DFT results

In2Hf3Se6 (C2/m) was studied in r²SCAN+rVV10, where its minimum Hf–Se interatomic distance equals 2.68 Å and its minimum In–Se interatomic distance equals 3.18 Å. Within DFT-r2SCAN, HfRhPdGa (I-4m2) is found to have a minimum Hf–Pd interatomic distance of 2.77 Å, a minimum Hf–Rh interatomic distance of 2.77 Å and a minimum Rh–Ga interatomic distance of 2.77 Å.